Simulation summary

## LaCoAl5 in P4/mmm
PET-OMat-S (machine-learned potential) results
cell volume per atom: 18.7 Å³ per atom

## tetragonal YCu4Zn2 in I4/mmm
PET-OMat-S (machine-learned potential) results
cell volume per atom: 14.8 Å³ per atom

## Cu7Si in Fm-3m
r2SCAN results
cell volume per atom: 11.5 Å³ per atom

## rhombohedral InCu2Sn4 in R-3m, -2% biaxial strain in the (11-20) plane
PBEsol results
cell volume per atom: 22.1 Å³ per atom

## monoclinic ordered NbZr0.5Ti0.5S2Se2 in C2/m
rVV10 results
cell volume per atom: 22.1 Å³ per atom

## Sc3AlN4 in Pm-3m, +4.5% biaxial strain in the (001) plane
rSCAN results
cell volume per atom: 11.4 Å³ per atom

## orthorhombic ordered TiSi0.5Ge0.5 in Cmmm
r2SCAN results
cell volume per atom: 15.2 Å³ per atom

## monoclinic LaScTa2O8 in C2, -2% biaxial strain in the (100) plane
PBEsol results
cell volume per atom: 11.9 Å³ per atom

## hexagonal CaPt3B2 in P6/mmm
r2SCAN results
cell volume per atom: 14.0 Å³ per atom

## orthorhombic Nb6Cu3Ag in Amm2
PBEsol results
remark: doubtful: it relaxed to a cell whose proportions differ from the given one's by over 8%
cell volume per atom: 15.8 Å³ per atom

## tetragonal ordered CuAl0.5In0.5Se2 in I-4
LDA results
cell volume per atom: 21.9 Å³ per atom

## monoclinic PbCdBr2I2 in C2/m
vdW-DF3-opt2 results
cell volume per atom: 35.6 Å³ per atom

## tetragonal Ti4PdHg in P4/mmm
PBEsol results
cell volume per atom: 16.6 Å³ per atom

## Y2TeS in R3m
LDA results
cell volume per atom: 23.3 Å³ per atom

## cubic manganese disulfide in Pa-3
r2SCAN results
cell volume per atom: 14.1 Å³ per atom

## tetragonal Al4NAs2Bi in I-4
PBEsol results
cell volume per atom: 20.5 Å³ per atom